Calculated properties

At the rev-vdW-DF2//r²SCAN+rVV10 level, the reaction H(g) + SiH3* → SiH2* + H2(g) (abstraction by a radical) at a surface C atom on otherwise H-covered diamond(001)-2×1 (a neighbouring C bears H, 1.01 nm² cell) (remark: r2SCAN+rVV10 missed its lab check on barriers; no saddle was found) shows an overall activation energy, largest rise from any state to a later one, with desorption included of 0.05 eV.
At the DD-PBE0 on HSE06 geometries level, a Ti atom occupying a Hf lattice site neighboring a C atom occupying an O lattice site (Ti(Hf)–C(O)) in o-HfO2 [Pca21] (charge +1, spin 1/2, on the O site with 3 Hf at a mean 2.10 Å, about C1 symmetry, nucleus: Ti with 6 O at 1.92 to 2.20 Å and 1 C at 1.94 Å, part of the defect, 1.94 Å from the atom with the most spin) (remark: transition-metal guests' couplings missed their lab check; this charge is never the stable one; the electron may be partly the host's own; the orbital term is left out, and may be large) shows an A_dip(⁴⁷Ti) (A∥ = A_iso + 2A_dip) of -3.77 MHz.
According to HSE06 on r²SCAN geometries, C substituting for B at an undissociated screw dislocation in BN [F-43m] (Burgers vector 1/2⟨110⟩, line along ⟨110⟩, lowest core structure found, one defect per 10.2 Å of line) (remark: the same calculation in r2SCAN missed its lab check in Si) has a binding energy to the dislocation (positive = attractive) for a mid-gap Fermi level, charge state -1 at the core and +1 in the bulk of 1.04 eV, a defect–dislocation binding energy for q = +1, positive for attraction of 0.87 eV and a defect–dislocation binding energy for q = -1, positive for attraction of 5.54 eV.
At the HSE06 ΔSCF on r²SCAN+rVV10 geometries level, an N atom (in C4H12NSi; bonded to 2 C and Si) of the adsorbed product of the step Ge-H* + SiH2(NEt2)2 → Ge-SiH2(NEt2)* + HNEt2 on 2×1-reconstructed Ge(100) slab with both atoms of every dimer singly H-terminated (coverage 0.78 per nm²) (remark: its lab check passed, but had no case like this; the product may have lower forms) shows a BE(N 1s) relative to E_vac of the surface prior to adsorption (single-line experimental calibration) of 402.81 eV.
According to r²SCAN, F diffusion along the Σ9 (114)[1-10] STGB in fcc Rh (remark: this method missed its lab check) has a ΔE_seg (reference: most stable solute site in bulk Rh, negative = segregation favored) of -0.87 eV.
According to r²SCAN+rVV10//rev-vdW-DF2, the reaction Al(EtCp)(CH3)* → Al(CH3)* + (EtCp)* on Al/Ru-terminated RuAl(110) (remark: this method puts whole depositions too far uphill; an adsorbate's ring lies on the surface, and has nearly left its metal; the slab's lower magnetic state isn't used) has a reaction energy with each species adsorbed separately of -0.54 eV.
According to r²SCAN, an O atom (bonded to 3 In and 1 Zn; 3.36 Å from the defect) at interstitial H (charge +1; as a hydroxyl; nearest metals Zn at 2.5 Å, Ga at 2.6 Å, In at 2.6 Å, In at 2.7 Å and In at 2.7 Å) in amorphous multicomponent oxide with In, Ga and Zn cations in a mole ratio of 2:3:1 (remark: not checked against measurements; a learned potential made the glass; without the cell's charged background, about 0.2 eV higher per unit of positive charge; with the core hole its sign may differ) has an initial-state contribution to the O 1s binding energy shift from the average over O atoms in the defect-free film of 0.16 eV and an initial-state O 1s core-level binding energy shift relative to the same atom in the defect-free structure of 0.10 eV.
At the PBEsol level, the band of the rock of CH3 bonded to C (mixed with the rock of CH2 bonded to C and N; N-C stretch of CH2 bonded to C and N; the highest in wavenumber of 7 such; one mode per cell) at the reacting site after the step O-H* + Hf(NEt2)4 → O-Hf(NEt2)3* + HNEt2 on Q³ α-cristobalite SiO2(101) surface (4.9 SiOH nm⁻²) (1.6 nm² cell) (remark: not checked against measurements; the product may have lower forms; rough, from few k-points) shows an in-plane infrared intensity Ix + Iy per cell of 89 km/mol.
According to HSE06, interstitial H neighboring an Al atom occupying a Zr lattice site (H(i)–Al(Zr)) in monoclinic ZrO2 (charge -1, spin 1/2, about C1 symmetry, nucleus: Zr with 7 O at 2.08 to 2.25 Å, 3.31 Å from the atom with the most spin) (remark: hardly checked against measurements for such a metal; this charge is never the stable one; the orbital term is left out, and may be large; the isotropic part lacks core polarization) has a ⁹¹Zr anisotropic hyperfine coupling constant b (A∥ = a + 2b) of -4.80 MHz.
According to DD-PBE0 on HSE06 geometries, an In atom occupying a Sn lattice site (In(Sn)) in tetragonal rutile SnO2 (charge +1, spin 1, about C2v symmetry, nucleus: Sn with 6 O at 2.05 to 2.08 Å, 4.79 Å from the atom with the most spin, mean of 4 alike) (remark: the isotropic part lacks core polarization) has a ¹¹⁹Sn isotropic hyperfine parameter of 8.53 MHz and an anisotropic ¹¹⁹Sn hyperfine coupling constant b (A∥ = a + 2b) of -0.47 MHz.
According to rev-vdW-DF2, the band of the C-H stretch of CH bonded to two C and Ru (5 modes per cell) at the reacting site after the step RuCp2 → Ru(C5H5)* + C5H5* on clean W(110) (1.1 nm² cell) (remark: such values missed their lab check in r2SCAN+rVV10; the product may have lower forms) has a mean harmonic wavenumber weighted by IR intensity of 3152 cm^-1.
According to HSE06, polar o-Hf0.5Zr0.5O2 co-doped on the cation sublattice with La (3.12%) and P (3.12%) (stress-free, one quasi-random Hf15Zr15LaPO64 cell, single domain, axis 1 the long one and 3 along the polarization as counted from fluorite) (remark: not checked against measurements) has an elastic constant C44 of 86 GPa, an elastic constant C55 of 69 GPa and an elastic constant C66 of 108 GPa.
According to r²SCAN+rVV10, a single Ni atom adsorbed on Mo(211) (remark: the slab's magnetism may be an artefact) has a minimum adatom–Mo distance at the TS of the lowest-barrier hop of 2.35 Å, a saddle-point height over the outermost atom of the clean surface, lowest-energy hopping path of 1.14 Å, a Bader charge in the transition state (TS) of the easiest hop of -0.39 e and an unsigned Hirshfeld spin moment of the adatom in the transition state for the easiest hop of 0.02 μ_B.
At the r²SCAN level, N_O + H near the interface of amorphous SiO2 on amorphous InGaZnO4 (6.5 Å into the amorphous InGaZnO4 from interface 1) (remark: one site in one model; the glass itself may hold the carrier; the passivant doesn't stay bonded at the defect; includes a wider rearrangement of the stack; an unsure charge correction; the same calculation in HSE06 missed its lab check) shows a +6/+5 CTL referenced to the VBM of amorphous InGaZnO4 of 1.04 eV and a +5/0 CTL referenced to the VBM of amorphous InGaZnO4 of 1.20 eV.
According to harmonic transition-state theory on rev-vdW-DF2, CF3C(O)2CHC(CF3)O* cleavage to hfac* + O* at the Ir(100) surface (hfac: hexafluoroacetylacetonate) (remark: this method missed its lab check on barriers) has a log10 kf(200 °C) in s⁻¹ of 9.3, a log10 kf(300 °C) in s⁻¹ of 9.8, a log10 kf(400 °C) in s⁻¹ of 10.2 and a log10 of the reverse rate constant in s⁻¹ at 300 °C, per site at unit coverages of 3.6.
According to r²SCAN, Ir migration by the vacancy mechanism in Ni2Al3 [P-3m1] (on Al's site, paired with a vacancy of Al) has a Bader charge on Ir at the saddle point of -2.35 e, a m_Ir at the TS of 0 μ_B, a transition-state relaxation volume of -6.1 Å3, a minimum Ir-Al distance at the transition state of 2.35 Å and a minimum Ir-Ni distance at the transition state of 2.53 Å.